Relaxed structures from a DFT study of Mo(cyclo[CCHCHCHCH]) adsorbed on Si-terminated Mo3Si(110) precovered with 20.7 Si per nm²

They can include metastable forms and reference structures, such as a clean host or a free molecule. Learned potentials proposed many of the starting structures, and made any amorphous part.

A slab (C5H4Mo49Si52), relaxed in rev-vdW-DF2 with the first 32 atoms held:
110
Lattice="11.9807 0 0 -3.9936 11.2955 0 0 0 27.5" pbc="T T F"
Si 5.99 0 6
Si 9.984 1.412 6
Si 1.997 2.824 6
Si 5.99 4.236 6
Si -1.997 5.648 6
Si 1.997 7.06 6
Si 5.99 8.472 6
Si -1.997 9.884 6
Mo 0.499 0.706 6.865
Mo 3.494 0.706 6.865
Mo -0.499 3.53 6.865
Mo 8.486 3.53 6.865
Mo 4.493 6.354 6.865
Mo 7.488 6.354 6.865
Mo 0.499 9.178 6.865
Mo 3.494 9.178 6.865
Mo 7.987 0.706 7.729
Mo 5.99 2.118 7.729
Mo 3.994 3.53 7.729
Mo 1.997 4.942 7.729
Mo 0 6.354 7.729
Mo -1.997 7.766 7.729
Mo 7.987 9.178 7.729
Mo 5.99 10.589 7.729
Mo 1.498 2.118 8.594
Mo 10.483 2.118 8.594
Mo 6.489 4.942 8.594
Mo 9.485 4.942 8.594
Mo 2.496 7.766 8.594
Mo 5.491 7.766 8.594
Mo -1.498 10.589 8.594
Mo 1.498 10.589 8.594
Si 0.015 8.495 9.433
Si 0.004 0.008 9.468
Si 3.976 1.395 9.458
Si 8.001 2.848 9.459
Si -0.002 4.21 9.468
Si 3.992 5.659 9.481
Si 7.982 7.054 9.468
Si 3.987 9.853 9.46
Mo 9.45 0.659 10.279
Mo 6.534 0.767 10.264
Mo 5.451 3.482 10.29
Mo 2.54 3.582 10.31
Mo 1.488 6.282 10.285
Mo -1.462 6.392 10.256
Mo -2.544 9.137 10.29
Mo 6.522 9.211 10.325
Mo 5.984 6.342 11.138
Mo 1.994 0.678 11.199
Mo 0.016 2.086 11.212
Mo 10.006 3.511 11.189
Mo 8.004 4.941 11.192
Mo 2.002 9.174 11.175
Mo 0.014 10.594 11.179
Mo 4.008 7.756 11.276
Mo -0.45 7.893 12.006
Mo 4.418 1.995 12.121
Mo 4.397 10.506 12.125
Mo 7.545 2.228 12.173
Mo 0.45 4.814 12.179
Mo 8.424 7.632 12.225
Mo 7.563 10.657 12.18
Mo 3.598 5.064 12.323
Si 6.088 0.179 12.661
Si 9.889 1.23 12.726
Si 2.145 2.937 12.731
Si 5.87 4.107 12.681
Si -1.802 5.806 12.672
Si 1.834 6.931 12.702
Si -2.074 9.687 12.722
Si 6.073 8.558 12.767
Si 8.783 3.901 13.519
Si 7.03 6.101 13.511
Si 3.114 0.331 13.583
Si 0.779 1.121 13.643
Si -0.783 3.095 13.597
Si 3.012 8.958 13.598
Si 0.664 9.643 13.553
Si 4.446 6.939 13.857
Si 7.868 0.971 14.4
Si 1.881 4.82 14.406
Si 8.252 9.03 14.499
Si -0.486 7.87 14.644
Si 4.961 10.129 14.568
Si 9.3 6.751 14.74
Si 4.318 2.026 14.79
Si 6.658 3.115 14.765
Si 4.291 4.519 14.789
Si -0.507 5.141 14.807
Si 7.14 11.058 14.825
Si 1.742 7.121 15.115
Si 5.747 0.083 15.226
Si 10 1.886 15.365
Si 1.908 2.509 15.394
Si 6.086 8.068 15.429
Si -1.607 9.977 15.362
Si 8.604 4.484 15.884
Si 6.576 5.759 15.879
Mo 3.636 8.463 16.003
Si 4.34 6.008 16.708
C 2.36 10.311 16.695
H 4.387 11.246 17.076
H 0.759 8.812 17.167
C 1.782 9.152 17.313
C 3.694 10.426 17.256
C 2.736 8.558 18.194
C 3.916 9.355 18.17
H 2.575 7.671 18.801
H 4.815 9.192 18.759

A slab (C5H4Mo49Si52), relaxed in rev-vdW-DF2 with the first 32 atoms held:
110
Lattice="11.9807 0 0 -3.9936 11.2955 0 0 0 27.5" pbc="T T F"
Si 5.99 0 6
Si 9.984 1.412 6
Si 1.997 2.824 6
Si 5.99 4.236 6
Si -1.997 5.648 6
Si 1.997 7.06 6
Si 5.99 8.472 6
Si -1.997 9.884 6
Mo 0.499 0.706 6.865
Mo 3.494 0.706 6.865
Mo -0.499 3.53 6.865
Mo 8.486 3.53 6.865
Mo 4.493 6.354 6.865
Mo 7.488 6.354 6.865
Mo 0.499 9.178 6.865
Mo 3.494 9.178 6.865
Mo 7.987 0.706 7.729
Mo 5.99 2.118 7.729
Mo 3.994 3.53 7.729
Mo 1.997 4.942 7.729
Mo 0 6.354 7.729
Mo -1.997 7.766 7.729
Mo 7.987 9.178 7.729
Mo 5.99 10.589 7.729
Mo 1.498 2.118 8.594
Mo 10.483 2.118 8.594
Mo 6.489 4.942 8.594
Mo 9.485 4.942 8.594
Mo 2.496 7.766 8.594
Mo 5.491 7.766 8.594
Mo -1.498 10.589 8.594
Mo 1.498 10.589 8.594
Si 3.979 1.396 9.44
Si 8.003 2.831 9.415
Si -0.019 4.219 9.448
Si 0.018 0.018 9.459
Si 3.997 5.675 9.471
Si 7.975 7.041 9.45
Si 0.018 8.475 9.475
Si 3.963 9.857 9.489
Mo 9.459 0.639 10.285
Mo 6.481 0.697 10.293
Mo 5.467 3.506 10.285
Mo 2.532 3.594 10.267
Mo 1.449 6.315 10.303
Mo -1.457 6.404 10.319
Mo -2.506 9.123 10.283
Mo 6.525 9.239 10.277
Mo 2.001 0.69 11.179
Mo 0.011 2.11 11.209
Mo 9.985 3.507 11.181
Mo 7.981 4.939 11.178
Mo 5.975 6.345 11.193
Mo 3.976 7.773 11.207
Mo -0.021 10.551 11.188
Mo 1.944 9.165 11.326
Mo 7.544 2.21 11.95
Mo 4.439 2.021 12.053
Mo 0.431 4.8 12.095
Mo 8.424 7.716 12.103
Mo 3.537 5.044 12.197
Mo 4.364 10.58 12.222
Mo 7.57 10.63 12.197
Mo -0.505 7.755 12.403
Si 5.976 8.673 12.639
Si 9.968 1.268 12.695
Si 2.173 2.92 12.656
Si -1.978 5.668 12.748
Si 1.891 6.893 12.743
Si -2.058 9.785 12.734
Si 6.027 0.225 12.901
Si 5.879 3.971 12.861
Si 7.286 6.084 13.446
Si 0.873 1.121 13.498
Si 8.55 3.778 13.503
Si 3.363 0.301 13.585
Si 4.766 6.8 13.558
Si 3.184 8.865 13.594
Si -0.791 3.255 13.66
Si 0.714 9.448 13.796
Si 7.963 1.161 14.091
Si 1.619 4.607 14.339
Si 7.654 8.855 14.325
Si -2.177 7.808 14.477
Si 4.205 2.376 14.641
Si 0.127 6.48 14.649
Si 3.954 4.882 14.86
Si 4.566 10.221 15.067
Si 7.925 11.023 15.087
Si 10.348 1.535 15.201
Si 6.356 4.886 15.203
Si 9.939 5.455 15.21
Si 2.611 7.045 15.184
Si -1.717 10.137 15.312
Si 5.911 0.958 15.439
Si 1.846 2.404 15.355
Si 5.715 8.078 15.457
Si 8.326 3.684 15.88
Si 0.869 8.514 16.097
Mo 8.272 1.206 16.517
Si 2.542 10.25 16.483
H 5.477 10.115 17.892
C 3.409 11.047 17.973
C 4.857 10.981 18.122
C 7.018 1.066 18.453
H 6.001 1.449 18.505
C 9.32 0.927 18.631
H 10.356 1.186 18.84
C 8.191 1.777 18.83
H 8.225 2.791 19.222

A slab (C5H4Mo49Si52), relaxed in rev-vdW-DF2 with the first 32 atoms held:
110
Lattice="11.9807 0 0 -3.9936 11.2955 0 0 0 27.5" pbc="T T F"
Si 5.99 0 6
Si 9.984 1.412 6
Si 1.997 2.824 6
Si 5.99 4.236 6
Si -1.997 5.648 6
Si 1.997 7.06 6
Si 5.99 8.472 6
Si -1.997 9.884 6
Mo 0.499 0.706 6.865
Mo 3.494 0.706 6.865
Mo -0.499 3.53 6.865
Mo 8.486 3.53 6.865
Mo 4.493 6.354 6.865
Mo 7.488 6.354 6.865
Mo 0.499 9.178 6.865
Mo 3.494 9.178 6.865
Mo 7.987 0.706 7.729
Mo 5.99 2.118 7.729
Mo 3.994 3.53 7.729
Mo 1.997 4.942 7.729
Mo 0 6.354 7.729
Mo -1.997 7.766 7.729
Mo 7.987 9.178 7.729
Mo 5.99 10.589 7.729
Mo 1.498 2.118 8.594
Mo 10.483 2.118 8.594
Mo 6.489 4.942 8.594
Mo 9.485 4.942 8.594
Mo 2.496 7.766 8.594
Mo 5.491 7.766 8.594
Mo -1.498 10.589 8.594
Mo 1.498 10.589 8.594
Si 0.001 8.47 9.438
Si 11.965 0.012 9.459
Si 3.996 1.398 9.462
Si 7.993 2.841 9.469
Si -0.023 4.215 9.463
Si 4.013 5.659 9.455
Si 7.978 7.041 9.454
Si 3.992 9.864 9.467
Mo 9.405 0.665 10.32
Mo 6.53 0.78 10.326
Mo 5.49 3.452 10.318
Mo 2.553 3.563 10.26
Mo 1.477 6.295 10.27
Mo -1.481 6.385 10.289
Mo -2.533 9.158 10.281
Mo 6.51 9.234 10.308
Mo 5.986 6.355 11.122
Mo 1.998 9.182 11.129
Mo -0.031 10.587 11.14
Mo 1.979 0.698 11.172
Mo -0.013 2.105 11.17
Mo 9.944 3.498 11.208
Mo 7.981 4.922 11.233
Mo 3.98 7.733 11.269
Mo 0.405 4.837 12.062
Mo 8.447 7.674 12.083
Mo -0.415 7.884 12.092
Mo 3.563 5.008 12.171
Mo 4.396 10.434 12.229
Mo 7.563 10.673 12.214
Mo 4.385 2.06 12.277
Mo 7.479 2.107 12.541
Si 2.009 2.997 12.639
Si 5.965 0.063 12.655
Si 9.9 1.255 12.707
Si 5.896 4.149 12.712
Si 1.861 6.933 12.657
Si 6.137 8.527 12.736
Si -1.847 5.874 12.765
Si -2.054 9.677 12.762
Si 3.136 0.399 13.541
Si 0.754 1.113 13.537
Si -0.833 3.203 13.53
Si 7.295 6.035 13.543
Si 1.022 9.35 13.476
Si 8.769 3.942 13.622
Si 4.927 6.473 13.688
Si 3.514 8.619 13.753
Si 6.054 10.575 14.361
Si 7.775 0.117 14.497
Si 3.706 3.42 14.513
Si 5.669 1.897 14.564
Si 2.614 5.696 14.563
Si 8.385 7.877 14.76
Si -0.452 7.986 14.788
Si 0.456 4.717 14.861
Si -3.511 10.372 14.966
Si 10.22 1.641 15.237
Si -1.711 5.921 15.193
Si 6.038 8.339 15.205
Si 1.514 2.563 15.31
Si 7.911 2.476 15.361
Si -1.064 10.258 15.435
Si 1.504 10.886 15.371
Si 1.894 8.422 15.6
Si 7.939 5.018 15.731
Si 5.413 4.8 15.758
Mo 4.048 7.126 16.018
Si 0.129 0.913 16.588
C 4.771 5.481 17.395
H 2.587 4.906 17.47
C 3.36 5.647 17.669
C 5.398 6.713 17.836
H 6.467 6.913 17.802
C 3.142 6.938 18.228
C 4.397 7.607 18.327
H 2.182 7.338 18.549
H 4.564 8.601 18.734

A slab (C5H4Mo49Si52), relaxed in rev-vdW-DF2 with the first 32 atoms held:
110
Lattice="11.9807 0 0 -3.9936 11.2955 0 0 0 27.5" pbc="T T F"
Si 5.99 0 6
Si 9.984 1.412 6
Si 1.997 2.824 6
Si 5.99 4.236 6
Si -1.997 5.648 6
Si 1.997 7.06 6
Si 5.99 8.472 6
Si -1.997 9.884 6
Mo 0.499 0.706 6.865
Mo 3.494 0.706 6.865
Mo -0.499 3.53 6.865
Mo 8.486 3.53 6.865
Mo 4.493 6.354 6.865
Mo 7.488 6.354 6.865
Mo 0.499 9.178 6.865
Mo 3.494 9.178 6.865
Mo 7.987 0.706 7.729
Mo 5.99 2.118 7.729
Mo 3.994 3.53 7.729
Mo 1.997 4.942 7.729
Mo 0 6.354 7.729
Mo -1.997 7.766 7.729
Mo 7.987 9.178 7.729
Mo 5.99 10.589 7.729
Mo 1.498 2.118 8.594
Mo 10.483 2.118 8.594
Mo 6.489 4.942 8.594
Mo 9.485 4.942 8.594
Mo 2.496 7.766 8.594
Mo 5.491 7.766 8.594
Mo -1.498 10.589 8.594
Mo 1.498 10.589 8.594
Si 7.999 2.828 9.435
Si 7.972 7.04 9.43
Si 0.003 0.004 9.473
Si 3.98 1.396 9.456
Si -0.019 4.222 9.46
Si 3.999 5.672 9.462
Si 0.005 8.459 9.469
Si 3.971 9.868 9.453
Mo 9.455 0.637 10.299
Mo 6.493 0.745 10.281
Mo 5.439 3.485 10.283
Mo 2.539 3.593 10.285
Mo 1.458 6.316 10.321
Mo -1.455 6.408 10.339
Mo -2.51 9.129 10.275
Mo 6.497 9.248 10.297
Mo 2.001 0.686 11.181
Mo -0.001 2.083 11.19
Mo 9.981 3.512 11.195
Mo 7.973 4.904 11.151
Mo 5.976 6.365 11.19
Mo 3.98 7.769 11.163
Mo 1.974 9.153 11.199
Mo -0.007 10.552 11.158
Mo 8.379 7.662 12
Mo 7.539 2.214 12.067
Mo 0.454 4.827 12.139
Mo 4.516 2.018 12.19
Mo 3.522 5.036 12.23
Mo 4.332 10.523 12.166
Mo 7.562 10.599 12.326
Mo -0.437 7.831 12.456
Si 2.183 2.833 12.619
Si 6.007 0.007 12.713
Si 9.877 1.252 12.726
Si 5.883 4.213 12.657
Si -1.982 5.743 12.748
Si 5.992 8.628 12.715
Si -2.082 9.732 12.71
Si 1.984 7.038 12.756
Si -0.657 3.122 13.536
Si 7.361 6.031 13.527
Si 3.507 0.088 13.589
Si 0.844 1.033 13.569
Si 8.694 3.79 13.6
Si 4.548 6.905 13.59
Si 3.316 9.05 13.988
Si 6.359 2.456 14.288
Si 1.819 4.413 14.338
Si 7.984 8.704 14.28
Si 8.097 0.589 14.387
Si 0.16 6.149 14.408
Si 0.509 9.223 14.361
Si -1.733 7.999 14.841
Si 4.088 1.999 14.908
Si 3.934 5.141 15.081
Si 7.378 10.91 15.075
Si 5.614 0.071 15.165
Si 10.159 1.873 15.236
Si 9.963 5.654 15.203
Si 2.31 7.032 15.291
Si 6.017 7.798 15.298
Si 6.482 4.665 15.359
Si -2.063 10.543 15.415
Si 1.671 2.28 15.49
Si 5.04 9.968 15.739
Si 8.803 3.779 16.128
Mo 2.074 9.277 16.354
Si -0.514 9.088 16.659
C 4.087 9.846 17.356
H 7.129 0.577 17.614
H 4.201 7.63 17.733
C 3.102 10.799 17.802
C 3.662 8.565 17.871
C 2.443 8.733 18.597
C 2.099 10.119 18.553
H 1.233 10.577 19.023
H 1.889 7.953 19.112

A slab (C5H4Mo49Si52), relaxed in rev-vdW-DF2 with the first 32 atoms held:
110
Lattice="11.9807 0 0 -3.9936 11.2955 0 0 0 27.5" pbc="T T F"
Si 5.99 0 6
Si 9.984 1.412 6
Si 1.997 2.824 6
Si 5.99 4.236 6
Si -1.997 5.648 6
Si 1.997 7.06 6
Si 5.99 8.472 6
Si -1.997 9.884 6
Mo 0.499 0.706 6.865
Mo 3.494 0.706 6.865
Mo -0.499 3.53 6.865
Mo 8.486 3.53 6.865
Mo 4.493 6.354 6.865
Mo 7.488 6.354 6.865
Mo 0.499 9.178 6.865
Mo 3.494 9.178 6.865
Mo 7.987 0.706 7.729
Mo 5.99 2.118 7.729
Mo 3.994 3.53 7.729
Mo 1.997 4.942 7.729
Mo 0 6.354 7.729
Mo -1.997 7.766 7.729
Mo 7.987 9.178 7.729
Mo 5.99 10.589 7.729
Mo 1.498 2.118 8.594
Mo 10.483 2.118 8.594
Mo 6.489 4.942 8.594
Mo 9.485 4.942 8.594
Mo 2.496 7.766 8.594
Mo 5.491 7.766 8.594
Mo -1.498 10.589 8.594
Mo 1.498 10.589 8.594
Si 11.975 0.008 9.445
Si 3.976 1.397 9.438
Si 8.001 2.842 9.469
Si -0.026 4.212 9.461
Si 3.984 5.643 9.45
Si 7.971 7.025 9.468
Si 0.002 8.464 9.451
Si 3.985 9.856 9.455
Mo 9.427 0.656 10.303
Mo 6.558 0.771 10.298
Mo 5.481 3.473 10.295
Mo 2.529 3.579 10.342
Mo 1.462 6.304 10.311
Mo -1.48 6.395 10.303
Mo -2.541 9.116 10.269
Mo 6.516 9.191 10.303
Mo 5.952 6.291 11.149
Mo 2.011 9.157 11.127
Mo 0.013 10.548 11.117
Mo 1.967 0.662 11.155
Mo -0.013 2.095 11.176
Mo 9.938 3.503 11.219
Mo 7.975 4.923 11.223
Mo 3.984 7.697 11.209
Mo 4.427 1.999 12.035
Mo 0.408 4.843 12.096
Mo 8.434 7.734 12.175
Mo 4.426 10.438 12.163
Mo 7.549 10.624 12.174
Mo -0.421 7.82 12.283
Mo 3.513 4.952 12.384
Mo 7.493 2.108 12.501
Si 6.024 0.031 12.617
Si -1.975 9.79 12.616
Si 9.91 1.275 12.706
Si 2.031 2.826 12.732
Si 5.928 4.121 12.736
Si -1.967 5.798 12.725
Si 1.93 6.978 12.74
Si 6.055 8.553 12.732
Si 3.32 0.417 13.45
Si -0.792 3.239 13.531
Si 0.524 1.091 13.591
Si 8.627 4.011 13.633
Si 7.136 6.28 13.578
Si 4.736 6.78 13.631
Si 0.825 9.464 13.581
Si 3.23 8.877 13.687
Si -0.02 6.186 14.32
Si 5.707 1.869 14.419
Si 4.061 3.443 14.438
Si 8.436 9.417 14.359
Si 6.175 10.636 14.389
Si 8.039 0.287 14.482
Si 2.031 5.197 14.615
Si -1.204 8.201 14.921
Si 1.871 2.88 15.153
Si 9.857 5.476 15.262
Si 1.785 10.879 15.264
Si -1.807 10.954 15.342
Si 7.871 2.552 15.399
Si 6.903 5.107 15.547
Si 10.272 3.157 15.73
Si 4.288 5.576 15.66
Si 6.035 8.654 15.722
Mo 8.337 7.404 15.826
Si 3.782 7.953 15.866
Si 0.267 1.321 15.963
Si -0.034 9.715 16.488
H -3.357 10.067 17.239
C 7.029 8.483 17.321
C 8.36 9.031 17.446
C 7.14 7.116 17.797
H 6.309 6.421 17.89
C -2.731 8.028 17.926
C 8.494 6.84 18.136
H -1.672 8.157 18.137
H 8.882 5.897 18.514

A slab (Mo48Si52), relaxed in rev-vdW-DF2 with the first 32 atoms held:
100
Lattice="11.9807 0 0 -3.9936 11.2955 0 0 0 27.5" pbc="T T F"
Si 5.99 0 6
Si 9.984 1.412 6
Si 1.997 2.824 6
Si 5.99 4.236 6
Si -1.997 5.648 6
Si 1.997 7.06 6
Si 5.99 8.472 6
Si -1.997 9.884 6
Mo 0.499 0.706 6.865
Mo 3.494 0.706 6.865
Mo -0.499 3.53 6.865
Mo 8.486 3.53 6.865
Mo 4.493 6.354 6.865
Mo 7.488 6.354 6.865
Mo 0.499 9.178 6.865
Mo 3.494 9.178 6.865
Mo 7.987 0.706 7.729
Mo 5.99 2.118 7.729
Mo 3.994 3.53 7.729
Mo 1.997 4.942 7.729
Mo 0 6.354 7.729
Mo -1.997 7.766 7.729
Mo 7.987 9.178 7.729
Mo 5.99 10.589 7.729
Mo 1.498 2.118 8.594
Mo 10.483 2.118 8.594
Mo 6.489 4.942 8.594
Mo 9.485 4.942 8.594
Mo 2.496 7.766 8.594
Mo 5.491 7.766 8.594
Mo -1.498 10.589 8.594
Mo 1.498 10.589 8.594
Si 8.004 2.83 9.432
Si -0.019 4.226 9.449
Si 0.014 0.013 9.457
Si 3.983 1.398 9.451
Si 3.999 5.67 9.468
Si 7.975 7.034 9.453
Si 0.014 8.474 9.483
Si 3.969 9.861 9.482
Mo 9.454 0.638 10.282
Mo 6.5 0.702 10.293
Mo 5.474 3.497 10.295
Mo 2.531 3.595 10.268
Mo 1.455 6.317 10.312
Mo -1.452 6.404 10.329
Mo -2.513 9.13 10.281
Mo 6.516 9.231 10.275
Mo 2 0.685 11.187
Mo 0.013 2.108 11.178
Mo 9.994 3.526 11.181
Mo 7.985 4.931 11.192
Mo 5.974 6.328 11.204
Mo 3.99 7.767 11.198
Mo -0.007 10.555 11.193
Mo 1.975 9.169 11.266
Mo 7.582 2.205 11.977
Mo 4.471 1.999 12.079
Mo 8.424 7.705 12.085
Mo 0.447 4.828 12.15
Mo 3.569 5.004 12.212
Mo 4.38 10.576 12.243
Mo 7.523 10.656 12.194
Mo -0.477 7.818 12.366
Si 2.181 2.859 12.617
Si 9.934 1.311 12.674
Si 1.955 6.936 12.719
Si 5.983 8.643 12.651
Si -2.107 9.827 12.711
Si 6.062 0.172 12.838
Si -1.979 5.694 12.767
Si 5.907 3.965 12.865
Si 7.258 6.1 13.468
Si 3.308 0.322 13.641
Si 0.773 1.102 13.561
Si -0.724 3.171 13.568
Si 8.49 3.79 13.606
Si 4.692 6.788 13.576
Si 3.198 8.855 13.624
Si 0.611 9.546 13.813
Si 8.011 1.195 14.26
Si 1.722 4.414 14.342
Si 7.732 8.812 14.29
Si 0.167 6.282 14.411
Si -2.023 7.959 14.45
Si 4.319 2.291 14.7
Si 4.008 4.845 14.912
Si 4.769 10.219 15.018
Si 7.366 11.021 14.954
Si -2.011 5.703 15.202
Si 2.448 6.863 15.207
Si 10.139 1.944 15.341
Si 6.473 4.811 15.264
Si -2.103 10.268 15.334
Si 5.965 0.687 15.354
Si 1.919 2.241 15.415
Si 5.756 8.002 15.397
Si 1.915 9.107 15.785
Si 8.645 3.894 16.098
Si 3.214 10.681 16.912
